Simulation summary

optB88-vdW//rev-vdW-DF2 predicts that the decomposition of chemisorbed or physisorbed CH3CHCH3 to surface-bound CH3CCH3 and H on N/Ti-terminated TiN(100) (remark: the same calculation in rev-vdW-DF2 missed its lab check) has an activation energy (Ea) relative to the adsorbed reactant state of 1.75 eV.

HSE06 hybrid DFT predicts that the self-trapped-hole peroxide state (q = +2) in a-In-Ga-Zn-O with In:Ga:Zn = 2:1:2 (on atoms within a few Å of an O site at the top of the valence band, originally bonded to Zn at 1.85 Å, Zn at 1.90 Å, In at 2.11 Å, Fermi level at the conduction band minimum, against the perfect film) (remark: a learned potential made the glass; not checked against measurements, and a related check on crystals missed; one site in one model) has a formation energy of the defect in the +2 charge state of 2.44 eV.

transition-state theory on optB88-vdW//r2SCAN+rVV10 predicts that the reaction Mo(CO)6 → Mo(CO)5* + CO at a full inhibitor layer of (dimethylamino)trimethylsilane (bound by SiMe3(NMe2) + H* → SiC3H9* + C2H7N; 2.8 per nm²), less one molecule per cell, on a-SiO2 with an OH site density of 4.1 sites/nm² (1.45 nm² cell, gas at 10 Pa) (remark: not checked against measurements; one patch of a glass that a learned potential made; the slab has a lower form; with estimated vibrations) has an Arrhenius parameter Ea for the rate constant from the adsorbed state at 250 °C of 1.35 eV, a log10 of the rate constant from the adsorbed state in s⁻¹ at 250 °C of -0.2, a log10 of the back-reaction rate constant in s⁻¹ at 250 °C of 9.6, an Ea for desorption of the gaseous product (Arrhenius, 250 °C) of 0.15 eV, a 250 °C desorption rate constant of the gaseous product, as log10(k/s⁻¹) of 12.1 and a log10 of the reactive sticking coefficient at 250 °C of -10.0.

RPBE on rescaled r2SCAN geometries predicts that N bound to the Rh vacancy in RhAl (space group Pm-3m) (remark: not checked against measurements) has a log₁₀ cv for 50% N trapping at 100 °C (cv in vacancies per host atom) of -29.3, a log₁₀ cv for 50% N trapping at 400 °C (cv in vacancies per host atom) of -16.3 and a log₁₀ cv for 50% N trapping at 800 °C (cv in vacancies per host atom) of -10.3.

ωB97M-V/SMD//B3LYP-D4 gives the intermediate in the aqueous cleavage of the Si-C bond of Si(OH)3-CH2SiH3 (a cluster model of SiC or SiCO) by OH⁻ (2 further explicit waters, etchant at 1 mol/L, associative path; at this point: adduct) a Wiberg bond order (WBO) of the silicon–carbon bond to the leaving group of 0.71, an IAO partial charge of the central Si of 1.77 e and a leaving-carbon IAO charge of -1.11 e.

rev-vdW-DF2 predicts that the reaction Cu(iPr-amd)* + O* → Cu(CH3CH(CH3)NC(CH3)NC(CH3)CH3)* + OH* on Cu(111) (iPr-amd: N,N'-diisopropylacetamidinate) (remark: this method puts whole depositions too far uphill) has a reaction energy with each species adsorbed separately of -0.63 eV.

r2SCAN+rVV10 gives atomic H adsorbed on bare GaAs(110) (coverage 0.74 per nm²) a Bader charge on the adsorbate (net, positive for electron loss) of -0.21 e, an E_vac(after adsorption) − E_vac(before adsorption) of -0.10 eV and a size of the Hirshfeld-partitioned spin moment on the adsorbed species of 0.00 Bohr magnetons.

r2SCAN+rVV10 gives SiMe3(NHSiMe3) adsorbed on 4H-SiC(0001), with one OH on each top Si atom (coverage 0.56 per nm², intact) (remark: an idealized termination) a shortest nonbonded distance from H of the adsorbed species to O of the substrate surface of 2.40 Å.

r2SCAN+rVV10 gives Ru adatom on free-standing monovacancy graphene (one C atom missing) (remark: not checked against measurements; leaving the opening costs more) a trans-sheet penetration energy barrier measured from the as-landed position of 4.03 eV.

optB88-vdW//r2SCAN+rVV10 gives the reaction IMe → C5H7N2* + H* (by C-H scission; IMe = 1,3-dimethylimidazol-2-ylidene) on clean Mo(110) surface (1.12 nm² cell) (remark: r2SCAN+rVV10 missed its lab check on barriers) a barrier height measured from the adsorbed state of 1.01 eV and an energy of the transition state with respect to the separated reactants of -2.25 eV.

rev-vdW-DF2 gives tricarbonyl(2,3-dimethylbutadiene)ruthenium adsorbed on bare θ-TaN(0001), ending in Ta (coverage 1.12 per nm², intact) (remark: the surface is metastable, as it has a lower form) a shortest bond from adsorbate Ru to surface Ta of 2.81 Å.

CCSD(T)//ωB97X-D3(BJ) gives gaseous GeFCl (name: chlorofluorogermylene) (remark: not checked against measurements) an adiabatic ionization potential of 10.76 eV, a vertical EA of 0.90 eV, an adiabatic electron affinity Eea of 1.10 eV and a vertical detachment energy (VDE) of the anion of 1.34 eV.